Calculated properties

At the HSE06 hybrid DFT level, the MgY₂Ag (110) surface (space group P4/mmm) (13.0 Å thick) shows a near-Fermi-level density of states (DOS, window half-width ≈ 0.2 eV) of 0.873 states/eV per atom.